DFT results

According to transition-state theory on optB88-vdW//r²SCAN+rVV10, the reaction Mo(PhEt)2 → C16H19Mo* + H* (by C-H scission; Mo(PhEt)2 = bis(ethylbenzene)molybdenum) at a full inhibitor layer of trimethoxy(propyl)silane (bound by Si(nPr)(OMe)3 → SiC5H13O2* + CH2O* + ½ H2; 2.0 per nm²) on clean Mo(110) surface (1.54 nm² cell, gas at 10 Pa) (remark: not checked against measurements; an unconfirmed saddle; with estimated vibrations) has an activation energy for reaction out of the adsorbed state from the Arrhenius equation at 250 °C of 1.19 eV, a log10(k/s⁻¹) from the adsorbed state at 250 °C of 1.0, a log k$_b$ (base 10, backward reaction, s⁻¹) at 250 °C of 2.5 and a log10 of the reaction probability at 250 °C of -8.0.